Calculated properties

| formula | symmetry | system | method | remark | result |
|---|---|---|---|---|---|
| 4H-SiC | P6$_3$mc | gallium–vacancy complex (Ga$_{\mathrm{Si}}$–V$_{\mathrm{C}}$), on the hexagonal site of Si and the quasi-cubic site of C, net spin 0 μB at charge +1 and 1 μB at charge 0 | HISS | such values missed their lab check | reorganisation energy λ for q = +1, starting at the q = 0 equilibrium geometry 0.56 eV; mean number of phonons emitted (Huang–Rhys factor) on relaxing in charge state +1 from the charge 0 geometry 11; ħω_eff, charge state q = +1, along the +1/0 configuration coordinate 44 meV; reorganisation energy λ for q = 0, starting at the q = +1 equilibrium geometry 0.51 eV; mean number of phonons emitted (Huang–Rhys factor) on relaxing in charge state 0 from the charge +1 geometry 11; ħω_eff, charge state q = 0, along the +1/0 configuration coordinate 43 meV |
| GaN (wurtzite), La content 8.33% of cation sites | - | (0001) film at +1% biaxial strain, one quasi-random Ga44La4N48 cell, uniform polarization reversal through the layered hexagonal structure | r²SCAN+rVV10 | - | mean anion displacement relative to the cations 1.235 angstrom; path-averaged effective charge of an anion -3.01 e |
| bare W(110) | - | TaCl5 adsorbed on a full inhibitor layer of butanethiol (bound by BuSH → C4H9* + S* + ½ H2; 2.7 per nm²), less one molecule per cell,, 1.48 nm² cell, gas at 10 Pa | transition-state theory on optB88-vdW//r²SCAN+rVV10 | not checked against measurements; with estimated vibrations | log10 of the equilibrium fractional coverage by the intact molecule at 400 °C, ignoring reactions 0.0 |
| amorphous SiO$_2$ surface with an OH density of 4.1 nm⁻² | - | reaction O-H* + Ru(acac)3 → O-Ru(acac)2* + Hacac (Ru(acac)3 = tris(acetylacetonato)ruthenium) at a full inhibitor layer of (dimethylamino)trimethylsilane (bound by SiMe3(NMe2) + H* → SiC3H9* + C2H7N; 2.8 per nm²), 1.45 nm² cell, gas at 10 Pa | transition-state theory on HSE06-D3(BJ)//r²SCAN+rVV10 | not checked against measurements; crowded by its periodic images; from a constrained structure, not a true saddle; one patch of a glass that a learned potential made; the slab has a lower form; with estimated vibrations | Arrhenius activation energy at 250 °C, relative to the adsorbed state 4.03 eV; log10 of the first-order rate constant for reaction of the adsorbed species, in s⁻¹, at 250 °C -28.4 |
| gaseous MoO2S⁺ | - | doublet, cation of: dioxosulfidomolybdenum | ωB97X-D3(BJ) | - | harmonic wave number ν̃ of vibration 1 of 6 in order of increasing energy 186 1/cm; harmonic wave number ν̃ of vibration 2 of 6 in order of increasing energy 203 1/cm; harmonic wave number ν̃ of vibration 3 of 6 in order of increasing energy 358 1/cm; harmonic wave number ν̃ of vibration 4 of 6 in order of increasing energy 486 1/cm; harmonic wave number ν̃ of vibration 5 of 6 in order of increasing energy 1073 1/cm; harmonic wave number ν̃ of vibration 6 of 6 in order of increasing energy 1126 1/cm |
| aqueous cleavage of the Si-C bond of Si(OH)3-C≡CH (a cluster model of a low-k film, as made or after a plasma) by HF2⁻ | - | 3 further explicit waters, etchant at 1 mol/L, associative path | r²SCAN-D4/SMD//B3LYP-D4 | this method missed its lab check; the change with temperature is unreliable; B3LYP-D4 and ωB97M-V disagree, so the saddle may be misplaced | log10 of the pseudo-first-order Eyring rate constant per bond in s⁻¹ at 80 °C and 1 mol/L etchant 3.6 |
| Si-Si bond cleavage in Si(OH)$_3$-SiH$_3$ (a cluster model of silicon) by OH⁻ in aqueous solution | - | no further explicit waters, etchant at 1 mol/L, associative path | LC-ωPBE-D3(BJ)/SMD//B3LYP-D4 | this method missed its lab check; with so few waters the separated reactants lie too high, so the etchant seems too reactive | free energy of the pre-reaction complex with respect to the isolated reactants at 25 °C -53.1 kJ mol⁻¹; Gibbs free energy change at 25 °C from the separated reactants to transition state 1 (Si-O bond-forming step) 3.2 kJ mol⁻¹; free energy of intermediate 1 (adduct) at 25 °C with respect to the separated reactants -32.9 kJ mol⁻¹; ΔG of the second intermediate vs. separated reactants (bond broken, new group bound to the center, 25 °C) -60.4 kJ mol⁻¹; ΔG(TS3, H transfer) vs. separated reactants at 25 °C -54.6 kJ mol⁻¹; ΔG of the product complex vs. separated reactants (25 °C) -135.7 kJ mol⁻¹ |
| gas-phase dissociation ZrCpMe3⁺ → ZrCpMe2 + CH3⁺ | - | - | ωB97M-V//ωB97X-D3(BJ) | not checked against measurements | ΔE of dissociation at 0 K 4.62 eV |